Simulation summary

## Zn substituting for Ni at the Σ3 (111)[1-10] symmetric tilt grain boundary in CsCl-type NiAl, 1.76 solute atoms per nm²
RPBE results
remark: not checked against measurements
E_seg at the most stable site vs. the same site type in bulk NiAl (negative if bound): -0.48 eV